CoSi2 (cobalt disilicide) in Fm-3m, freestanding 1.24-nm-thick (100)-oriented thin film, 9 atomic layers, both faces Si-terminated, with 7.1 F atoms/nm² adsorbed in an ordered layer on the top face / RPBE on rescaled r2SCAN geometries (remark: this method missed its lab check on elements' work functions) / mean work function φ (upper and lower surfaces) 5.27 eV